First-principles data

the elementary step CHCHCCHCHCHO* + O* → CHCHCCHCHCO* + OH* on Rh(100) was studied in rev-vdW-DF2 (remark: this method missed its lab check), where its activation barrier from reactants adsorbed at infinite separation equals 1.12 eV.
the reaction Ir(C2H4)2(Cp)* + O* → Ir(cyclo[CCHCHCHCH])(C2H4)2* + OH* on Ir(211) was studied in RPBE//rev-vdW-DF2 (remark: an adsorbate's ring lies on the surface, and has nearly left its metal; the barrier may be too low, as DFT didn't follow the whole path; the barrier may be far too high, as the path may not begin at the reactant's lowest pose), where its activation barrier from reactants adsorbed at infinite separation equals 2.04 eV.